{"compound": "AsTeSe4", "space_group": "C2/m", "system": "(201) surface, ending in half a plane of Se over Se and Te", "method": "r²SCAN+rVV10", "work function Φ [eV]": 4.80}
{"compound": "YbPb (100)", "space_group": "No. 123", "system": "terminated by half a plane of Pb, with Yb beneath", "method": "r2SCAN", "work function Φ [eV]": 4.36}
{"compound": "HgIn (0001)", "space_group": "No. 166", "system": "Hg-terminated, with In beneath", "method": "r2SCAN", "work function Φ [eV]": 4.32}
{"compound": "TcAl₆ (001)", "space_group": "No. 63", "system": "terminated by half a plane of Al, with Al beneath", "method": "r2SCAN", "work function Φ [eV]": 3.97}
{"compound": "SmRh₂B₂C (112)", "space_group": "No. 139", "system": "B-terminated, with SmRh₂C beneath", "method": "r2SCAN", "work function Φ [eV]": 4.17}
{"compound": "Ti₃GaN (010)", "space_group": "No. 63", "system": "terminated by 2 Ti, with Ti beneath", "method": "r2SCAN", "work function Φ [eV]": 4.03}
{"compound": "La₂NiPd₃Ga₂ (0001)", "space_group": "No. 156", "system": "Ni-terminated, with Ga beneath", "method": "r2SCAN", "work function Φ [eV]": 4.44}
{"compound": "Sc3GeS2", "space_group": "Immm", "system": "(011) surface, ending in S over Sc and S", "method": "r2SCAN", "work function Φ [eV]": 4.31}
{"compound": "Y₃Ga₅ (100)", "space_group": "No. 62", "system": "Ga-terminated, with Y beneath", "method": "r2SCAN", "work function Φ [eV]": 3.96}
{"compound": "Ca₅Pt₄Au (001)", "space_group": "No. 123", "system": "Au-terminated, with Ca beneath", "method": "r2SCAN", "work function Φ [eV]": 4.80}
{"compound": "MoMn2B4", "space_group": "Immm", "system": "(112) surface, ending in B over MnB", "method": "r2SCAN", "work function Φ [eV]": 4.75}
{"compound": "Y₃PdPt₂In₃ (10-10)", "space_group": "No. 189", "system": "YPdIn-terminated, with In beneath", "method": "r2SCAN", "work function Φ [eV]": 3.77}
{"compound": "Ca₂Mn₃CuGe₄ (101)", "space_group": "No. 115", "system": "terminated by half a plane of Ca, with 2 Mn beneath", "method": "r2SCAN", "work function Φ [eV]": 2.82}
{"compound": "Eu₃NbO₆ (001)", "space_group": "No. 14", "system": "O-terminated, with 2 Eu beneath", "method": "r2SCAN", "work function Φ [eV]": 1.70}
{"compound": "Magnéli phase V5O9", "space_group": "P-1", "system": "(001) surface, ending in O over O and 2 V", "method": "r2SCAN", "work function Φ [eV]": 4.74}
{"compound": "LaNi2As2", "space_group": "P4/nmm", "system": "(001) surface, ending in La over As", "method": "r2SCAN", "work function Φ [eV]": 2.27}
{"compound": "YCuAgIn (111)", "space_group": "No. 216", "system": "terminated by half a plane of Cu, with In beneath", "method": "r2SCAN", "work function Φ [eV]": 4.24}
{"compound": "Zr₈N₅ (101)", "space_group": "No. 115", "system": "terminated by 2 Zr, with Zr₂N₂ beneath", "method": "r2SCAN", "work function Φ [eV]": 3.02}
{"compound": "HgCdTeSe", "space_group": "R3m", "system": "(10-11) surface, ending in Te over Cd", "method": "r²SCAN+rVV10", "work function Φ [eV]": 5.02}
{"compound": "Ti2AlC", "space_group": "R3m", "system": "(0001) surface, ending in Al over Ti", "method": "r2SCAN", "work function Φ [eV]": 4.24}
{"compound": "LaPt₄Ge₁₂ (110)", "space_group": "No. 204", "system": "terminated by 2 Ge, with Pt₂Ge₂ beneath", "method": "r2SCAN", "work function Φ [eV]": 4.62}
{"compound": "HfFe6Ga6", "space_group": "Immm", "system": "(101) surface, ending in HfFe2Ga2 over Ga", "method": "r2SCAN", "work function Φ [eV]": 4.33}
{"compound": "Sc3Cu4Ge4", "space_group": "Immm", "system": "(001) surface, ending in half a plane of Sc over ScGe2", "method": "r2SCAN", "work function Φ [eV]": 2.89}
{"compound": "ε-Ag3Sn", "space_group": "Pmmn", "system": "(100) surface, ending in Ag3Sn over Ag3Sn", "method": "r2SCAN", "work function Φ [eV]": 4.52}